When the reaction Al(CH3CH(CH2)CH3)2(iPr-amd)* → Al(CH3CH(CH2)CH3)(iPr-amd)* + CH3CH(CH2)CH3* on Al/Co-terminated CoAl(110) (iPr-amd: N,N'-diisopropylacetamidinate) is calculated with r²SCAN+rVV10//rev-vdW-DF2 (remark: the same calculation in rev-vdW-DF2 missed its lab check; the slab's lower magnetic state isn't used; further bonds break past the saddle), the activation energy from the adsorbed reactant is 0.12 eV and the transition-state energy referenced to the vapor-phase reactant is -1.78 eV.
We ran ωB97M-V//ωB97X-D3(BJ) on gaseous HNCO (name: isocyanic acid) and found that its vertical IE is 11.68 eV and its IP_ad is 11.50 eV.
When the bimolecular gas-phase addition step H2O + MoOCl3 → Mo(OH)2Cl3 is calculated with CCSD(T)//ωB97X-D3(BJ) (remark: not checked against measurements; its basis overbinds saddles with such heavy atoms, so the barrier is probably too low), the activation enthalpy ΔH‡ at 298 K for the doublet pathway from isolated reactants is 87.1 kJ mol⁻¹.
When a Zn atom (bonded to 5 O; 2.72 Å from the defect) at interstitial H (charge -1; as a hydroxyl; nearest metals Zn at 2.4 Å, In at 2.7 Å, Ga at 2.7 Å, Zn at 2.7 Å and In at 2.8 Å) in amorphous In-Ga-Zn-O (In:Ga:Zn = 1:3:2) is calculated with HSE06 on r²SCAN geometries (remark: such values missed their lab check; a learned potential made the glass; metals trap two of the electrons, and in HSE06 such forms are almost never as stable as charge +1; includes a lasting rearrangement of the glass), the ⁶⁷Zn quadrupole coupling constant (C_Q) is -28.2 MHz.
We ran LAK with a full core hole on r²SCAN geometries on an O atom (neighbours In at 2.12 Å (which has 5 O), In at 2.15 Å (5 O), In at 2.20 Å (5 O), In at 2.27 Å (6 O)) in a-In-Ga-O (cation ratio In:Ga = 3:1) (quenched structure 4, no defects, broadening of 1 eV, energy axis shifted so the ZnO peak matches experiment) (remark: such values missed their lab check; a learned potential made the glass) and found that its oxygen K-edge XAS onset (0.25 Mb cross-section threshold) is 531.72 eV, its O K-edge absorption centroid position in the 528–548 eV window is 538.19 eV, its energy of the 1st of 3 peaks in the oxygen K-edge X-ray absorption spectrum is 533.1 eV, its energy position of oxygen K-edge XANES peak 2 of 3 is 535.9 eV and its E_peak (O K-edge absorption, peak 3 of 3) is 538.8 eV.
We ran ωB97M-V//r²SCAN+rVV10 on RuCp2 adsorbed on hydroxylated α-Al2O3(0001), with 15.3 bridging OH per nm² (undissociated, 0.73 molecules/nm²) (remark: not checked against measurements) and found that its E_ads (negative for stable adsorption) is -0.90 eV.
When Mg/O co-substituted wurtzite AlN (4.17% of cation sites Mg, 4.17% of anion sites O) (zero stress, single Al46Mg2N46O2 SQS, monodomain state) is calculated with LDA (remark: the same calculation in r2SCAN+rVV10 missed its lab check), the piezoelectric tensor component d33 is 6.5 pm/V, the piezoelectric tensor component d31 is -2.7 pm/V, the piezoelectric tensor component d15 is -3.3 pm/V and the effective d33,f of a film clamped by its substrate, along c is 4.81 pm/V.
We ran HSE06-D3(BJ)//r²SCAN+rVV10 on the etch step (*N)2TiF2 + HF(g) → (*N)TiF3 + *NH (HF breaking the Ti-N back bond; once the site has reacted with 1 HF; Ti in place of the reacting Si atom; the site also has a dative bond to *NH2) on NH2/NH-terminated β-Si3N4(0001) (6.0 NH2/nm², 6.0 NH/nm²) (1.50 nm² slab model) and found that its calculated E_gap (thin slab, incl. surface states, before reaction) is 3.66 eV, its vacuum-aligned HOMO level of the starting slab is -5.26 eV and its lowest unoccupied level of the slab relative to the vacuum level before reaction is -1.59 eV.
We ran optB88-vdW//rev-vdW-DF2 on the reaction 13 Al(CH3CH(CH2)CH3)3(g) + 3 TiBr4(g) → Ti3Al(s) + 12 Al(CH3CH(CH2)CH3)2Br(g) + 15/2 CH3CH(CH3)CH3(g) + 15/2 CH3C(CH2)CH3(g) (remark: this method missed its lab check, putting depositions too far uphill) and found that its electronic energy of reaction is -0.11 eV, its reaction free energy ΔG(T = 200 °C, pi = 1 bar for each gas) is -9.09 eV, its reaction free energy ΔG(T = 300 °C, pi = 1 bar for each gas) is -10.88 eV and its reaction free energy ΔG(T = 400 °C, pi = 1 bar for each gas) is -12.64 eV.
When an In atom (bonded to 6 O; to 5 O without the defect; 2.86 Å from the defect) at interstitial H (charge -1; as a hydroxyl; nearest metals Zn at 2.5 Å, Ga at 2.7 Å, Ga at 2.8 Å, Zn at 2.8 Å and In at 2.9 Å) in non-crystalline InGaZnO4 formed by cooling at 3 kelvin per picosecond is calculated with r2SCAN (remark: not checked against measurements; a learned potential made the glass; metals trap two of the electrons, and in HSE06 such forms are almost never as stable as charge +1; without the cell's charged background, about 0.2 eV higher per unit of positive charge; with the core hole its sign may differ), the initial-state chemical shift of the In 1s binding energy from its mean in the defect-free film is -0.13 eV and the initial-state contribution to the In 1s binding energy shift, referenced to the same atom with no defect present is -0.11 eV.
When a Zn atom (bonded to 4 O at 1.94 to 2.08 Å) in amorphous In-Ga-Zn-O (In:Ga:Zn = 2:1:2) (melt-quench model no. 4, without defects) is calculated with r2SCAN (remark: such values missed their lab check; a learned potential made the glass), the ⁶⁷Zn quadrupole coupling constant (C_Q) is -24.8 MHz and the η (EFG) is 0.49.
We ran r²SCAN-D4//ωB97X-D3(BJ) on the gas-phase dissociative electron attachment e⁻ + Si(OH)3(OEt) → Si(OH)2(OEt) + OH⁻ (remark: not checked against measurements) and found that its thermochemical reaction threshold ΔE(0 K) is 4.00 eV.
When a single Rh atom on unsupported monolayer hexagonal BN with a six-atom ring hole passivated by 6 H, one per rim atom is calculated with RPBE on r²SCAN+rVV10 geometries (remark: not checked against measurements; leaving the opening costs more), the barrier to cross the sheet from its most stable binding site is 0.72 eV.
When the gas-phase dissociative ionization e⁻ + HfMe2 → HfMe⁺ + CH3 + 2 e⁻ is calculated with r²SCAN-D4//ωB97X-D3(BJ) (remark: not checked against measurements; the spin-orbit correction may lower a closed shell slightly too much), the thermochemical reaction threshold ΔE(0 K) is 9.31 eV.
We ran RPBE ΔSCF on r²SCAN+rVV10 geometries on a C atom (in CH3Zn; bonded to 3 H and Zn) of reacted ZnMe2 (split into CH3Zn (on Cu) and CH3 (on Cu)) on pristine Cu(111) (adsorbed at a surface density of 1.14 × 10¹⁴ per cm²) (remark: its lab check passed, but had no case like this; other products may be lower; the hole is probably overscreened in this small cell) and found that its carbon 1s electron binding energy below the Fermi level after calibration against a single experimental peak is 283.24 eV.
When lanthanum-substituted ZrO2 in the ferroelectric o-phase (Pca21) with a cation doping level of 6.25%, a compensating vacancy concentration of 1.56% of O sites and sequential dopant filling of adjacent (001) cation layers (free of stress, Zr30La2O63 per cell, coherent 180° polarization switching through the tetragonal (t) phase) is calculated with LDA (remark: not checked against measurements), the barrier height for polarization switching is 43.1 meV per formula unit, the end-point energy difference of the switching path (final minus initial) at fixed dopant arrangement is 36.9 meV per formula unit and the ½ΔP on switching, c-axis component is 53.1 μC cm⁻².
We ran r²SCAN+rVV10 on a free-standing (111) film of 5 cation layers cut from monoclinic (P21/c) HfO2 (with 1 NH3 taken up on each face per 49 Å² cell) (remark: not checked against measurements) and found that its vertical distance from cation layer 1 to cation layer 2, counted from the surface and averaged over the upper and lower faces is 2.809 Å and its vertical distance from cation layer 2 to cation layer 3, counted from the surface and averaged over the upper and lower faces is 2.818 Å.
We ran harmonic transition-state theory on rev-vdW-DF2 on the step from cyclo[C(CH2CH3)(O)CHCHCHCH]* and O* (initial state) to cyclo[C(CH2CH3)(O)CHCCHCH]* and OH* (final state) on the Ir(211) facet (remark: this method missed its lab check on barriers) and found that its log10 of the forward rate constant in s⁻¹ at 200 °C, per site at unit coverages is -7.9, its log10 of the forward rate constant in s⁻¹ at 300 °C, per site at unit coverages is -4.2, its log10 of the forward rate constant in s⁻¹ at 400 °C, per site at unit coverages is -1.7 and its log10 of the backward rate constant in site⁻¹ s⁻¹ at 300 °C and unit coverages is 1.4.
We ran rev-vdW-DF2 on r²SCAN+rVV10 geometries on the reaction Y-O + H2O → Y-OH + H-O of one molecule with one Y-O bond in a-Y2Si2O7 (one typical reaction site, bond length 2.19 Å, first shell of the attacked Y: 7 O, of the leaving O: 1 Si and 2 Y at 108° and 141° to the bond) (remark: the same calculation in r2SCAN+rVV10 missed its lab check on reaction energies; a learned potential made the glass; other bonds change too; the search is unsure in glasses with a metal; the attacked bond doesn't fully break) and found that its energy change on reaction, starting from the free gas and the gas-free glass (negative when favoured) is 0.43 eV.
We ran HSE06 ΔSCF on r²SCAN geometries on interstitial H in cubic Sc2O3 [Ia-3] (charge +1, atom: O with 1 H at 1.00 Å, 4 Sc at 2.20 to 2.43 Å and 1 O at 2.56 Å, 1.0 Å from the defect) (remark: such values missed their lab check) and found that its O 1s XPS chemical shift relative to the defect-free host is 2.45 eV.
We ran CCSD(T)//PBE0-D3(BJ) on the gas-phase reaction IrCp(CO)(thf) → IrCp(thf) + CO (thf: tetrahydrofuran) (remark: not checked against measurements) and found that its bond dissociation enthalpy at 298 K is 273.6 kJ mol⁻¹.
We ran RPBE//r²SCAN+rVV10 on the reaction HBr(g) → Br(surface) + 1/2 H2(g) on Br/Al(110) with 4.4 Br atoms nm⁻² adsorbed on the originally clean surface (A = 0.90 nm² per surface cell) (remark: r2SCAN+rVV10 missed its lab check) and found that its ΔEr averaged over coverage from 0 to this value is -1.22 eV.
When P42/mnm SnO2 containing 8.6×10²⁰ Ge atoms/cm³ in place of 3.12% of the Sn atoms (periodic dopants in charge state q = 0, undoped lattice parameters from r2SCAN, w/o SOC) is calculated with r2SCAN (remark: the same calculation in HSE06 missed its lab check), the calculated energy gap change due to doping, between the band edges of host character is -0.104 eV.
We ran PBEsol on the hop of a host Al atom into an adjacent Al vacancy in Al6Re [Cmcm, no. 63] (Al(8g) → equivalent site, jump length 2.74 Å, fractional displacement (-0.36, 0, 0)) (remark: not checked against measurements) and found that its migration barrier is 0.57 eV.